{"compound": "Ga2S3", "space_group": "#166", "method": "r²SCAN+rVV10", "average atomic basin volume of gallium from Bader analysis [Å^3]": 10.6, "average atomic basin volume of sulfur from Bader analysis [Å^3]": 24.3}
{"compound": "K3PtH5", "space_group": "#127", "method": "r2SCAN", "average atomic basin volume of potassium from Bader analysis [Å^3]": 21.8, "average atomic basin volume of platinum from Bader analysis [Å^3]": 30.6, "average atomic basin volume of hydrogen from Bader analysis [Å^3]": 11.8}
{"compound": "La4Ga2Si5", "space_group": "P2/m", "method": "r2SCAN", "average atomic basin volume of lanthanum from Bader analysis [Å^3]": 23.4, "average atomic basin volume of gallium from Bader analysis [Å^3]": 21.2, "average atomic basin volume of silicon from Bader analysis [Å^3]": 24.5}
{"compound": "Li3Co3(PO4)4", "space_group": "#1", "method": "r²SCAN+U", "average atomic basin volume of lithium from Bader analysis [Å^3]": 2.9, "average atomic basin volume of cobalt from Bader analysis [Å^3]": 8.5, "average atomic basin volume of phosphorus from Bader analysis [Å^3]": 2.8, "average atomic basin volume of oxygen from Bader analysis [Å^3]": 15.3}
{"compound": "Ho2CuGe6", "space_group": "#38", "method": "r2SCAN", "average atomic basin volume of holmium from Bader analysis [Å^3]": 16.4, "average atomic basin volume of copper from Bader analysis [Å^3]": 13.9, "average atomic basin volume of germanium from Bader analysis [Å^3]": 20.9}
{"compound": "NH4Sb(PO4)F·H2O", "space_group": "#2", "method": "r²SCAN+rVV10", "average atomic basin volume of nitrogen from Bader analysis [Å^3]": 17.2, "average atomic basin volume of hydrogen from Bader analysis [Å^3]": 2.3, "average atomic basin volume of antimony from Bader analysis [Å^3]": 20.3, "average atomic basin volume of phosphorus from Bader analysis [Å^3]": 2.8, "average atomic basin volume of oxygen from Bader analysis [Å^3]": 16.6, "average atomic basin volume of fluorine from Bader analysis [Å^3]": 12.7}
{"compound": "Rb2CuTe2", "space_group": "C2/m", "method": "r²SCAN+rVV10", "average atomic basin volume of rubidium from Bader analysis [Å^3]": 29.7, "average atomic basin volume of copper from Bader analysis [Å^3]": 20.3, "average atomic basin volume of tellurium from Bader analysis [Å^3]": 49.4}
{"compound": "MgPd3As2", "space_group": "#12", "method": "r2SCAN", "average atomic basin volume of magnesium from Bader analysis [Å^3]": 6.9, "average atomic basin volume of palladium from Bader analysis [Å^3]": 18.8, "average atomic basin volume of arsenic from Bader analysis [Å^3]": 19.8}
{"compound": "AgAl5Te8", "space_group": "P-42m", "method": "r²SCAN+rVV10", "average atomic basin volume of silver from Bader analysis [Å^3]": 24.7, "average atomic basin volume of aluminum from Bader analysis [Å^3]": 8.8, "average atomic basin volume of tellurium from Bader analysis [Å^3]": 45.8}
{"compound": "SnS2", "space_group": "#122", "method": "r²SCAN+rVV10", "average atomic basin volume of tin from Bader analysis [Å^3]": 18.4, "average atomic basin volume of sulfur from Bader analysis [Å^3]": 31.3}
{"compound": "La4Ni2InGe4", "space_group": "C2/m", "method": "r2SCAN", "average atomic basin volume of lanthanum from Bader analysis [Å^3]": 22.9, "average atomic basin volume of nickel from Bader analysis [Å^3]": 16.4, "average atomic basin volume of indium from Bader analysis [Å^3]": 30.8, "average atomic basin volume of germanium from Bader analysis [Å^3]": 23.8}
{"compound": "Tl4SiS4", "space_group": "Cc", "method": "r²SCAN+rVV10", "average atomic basin volume of thallium from Bader analysis [Å^3]": 30.0, "average atomic basin volume of silicon from Bader analysis [Å^3]": 5.6, "average atomic basin volume of sulfur from Bader analysis [Å^3]": 29.2}
{"compound": "Mg5InGa2", "space_group": "#44", "method": "r2SCAN", "average atomic basin volume of magnesium from Bader analysis [Å^3]": 8.9, "average atomic basin volume of indium from Bader analysis [Å^3]": 47.9, "average atomic basin volume of gallium from Bader analysis [Å^3]": 35.9}
{"compound": "AlCl4", "space_group": "#12", "method": "r²SCAN+rVV10", "average atomic basin volume of aluminum from Bader analysis [Å^3]": 4.1, "average atomic basin volume of chlorine from Bader analysis [Å^3]": 28.9}
{"compound": "Ba2Pd5Bi3", "space_group": "#72", "method": "r²SCAN+rVV10", "average atomic basin volume of barium from Bader analysis [Å^3]": 26.3, "average atomic basin volume of palladium from Bader analysis [Å^3]": 22.8, "average atomic basin volume of bismuth from Bader analysis [Å^3]": 26.7}
{"compound": "Na3RhCl6", "space_group": "P-31c", "method": "r2SCAN", "average atomic basin volume of sodium from Bader analysis [Å^3]": 9.4, "average atomic basin volume of rhodium from Bader analysis [Å^3]": 13.3, "average atomic basin volume of chlorine from Bader analysis [Å^3]": 32.3}
{"compound": "PdIn2Sn2", "space_group": "#141", "method": "r2SCAN", "average atomic basin volume of palladium from Bader analysis [Å^3]": 21.6, "average atomic basin volume of indium from Bader analysis [Å^3]": 23.9, "average atomic basin volume of tin from Bader analysis [Å^3]": 26.8}
{"compound": "MnPtCuGa", "space_group": "#216", "method": "r2SCAN", "average atomic basin volume of manganese from Bader analysis [Å^3]": 10.6, "average atomic basin volume of platinum from Bader analysis [Å^3]": 20.7, "average atomic basin volume of copper from Bader analysis [Å^3]": 12.4, "average atomic basin volume of gallium from Bader analysis [Å^3]": 12.3}
{"compound": "PdCu2Au3In3", "space_group": "#189", "method": "r2SCAN", "average atomic basin volume of palladium from Bader analysis [Å^3]": 17.6, "average atomic basin volume of copper from Bader analysis [Å^3]": 13.0, "average atomic basin volume of gold from Bader analysis [Å^3]": 21.1, "average atomic basin volume of indium from Bader analysis [Å^3]": 16.2}
{"compound": "Y6TeSe5", "space_group": "C2/m", "method": "r²SCAN+rVV10", "average atomic basin volume of yttrium from Bader analysis [Å^3]": 16.3, "average atomic basin volume of tellurium from Bader analysis [Å^3]": 38.5, "average atomic basin volume of selenium from Bader analysis [Å^3]": 31.6}
{"compound": "Li3CaMnN3", "space_group": "#148", "method": "r2SCAN", "average atomic basin volume of lithium from Bader analysis [Å^3]": 3.0, "average atomic basin volume of calcium from Bader analysis [Å^3]": 12.4, "average atomic basin volume of manganese from Bader analysis [Å^3]": 10.1, "average atomic basin volume of nitrogen from Bader analysis [Å^3]": 18.2}
{"compound": "Ag2PS3", "space_group": "#19", "method": "r2SCAN", "average atomic basin volume of silver from Bader analysis [Å^3]": 19.4, "average atomic basin volume of phosphorus from Bader analysis [Å^3]": 11.4, "average atomic basin volume of sulfur from Bader analysis [Å^3]": 24.5}
{"compound": "Y5Ni2Zn", "space_group": "#140", "method": "r2SCAN", "average atomic basin volume of yttrium from Bader analysis [Å^3]": 19.7, "average atomic basin volume of nickel from Bader analysis [Å^3]": 27.4, "average atomic basin volume of zinc from Bader analysis [Å^3]": 35.8}
{"compound": "CePdCd", "space_group": "#189", "method": "r2SCAN", "average atomic basin volume of cerium from Bader analysis [Å^3]": 22.2, "average atomic basin volume of palladium from Bader analysis [Å^3]": 24.7, "average atomic basin volume of cadmium from Bader analysis [Å^3]": 22.8}